At the r²SCAN+D3(BJ)-ATM level, Cs4RuO4(001) surface [I4/m] (5.9 Å slab) (remark: not the ground state) shows an ionisation energy of 1.99 eV. According to N12-SX, RbGaP(010) surface [C2/m] (4.0 Å slab) has an ionisation energy of 2.17 eV. According to DFT-LDA, the (10-11) surface of SrMg2F6 [P-31m] (13.6 Å film) has an ionisation energy of 8.41 eV. According to r2SCAN meta-GGA, AgCdAlTe3(010) surface [Cm] (4.4 Å slab) has an ionisation energy of 5.47 eV. At the r²SCAN+rVV10 level, Rb2ZrCl4Br2(101) surface [I4/m] (17.9 Å slab) shows an ionisation energy of 7.06 eV. At the HSE06+D3 level, a 2D sheet of ZrSe2Cl2 [C2/m] (layer number N = 1) shows an ionisation energy of 6.50 eV. At the r²SCAN+D3(BJ)-ATM+SOC level, a (110) slab of cesium hexafluorotitanate(IV) [Fm-3m] (9.5 Å slab) shows an ionisation energy of 8.69 eV. At the r²SCAN+rVV10 level, a 2D sheet of dibismuth tritelluride [Pnma] (layer number N = 1) shows an ionisation energy of 5.45 eV. When Bi2Te3 (R-3m) is measured, the ionisation energy is 5.3 eV (photoemission threshold).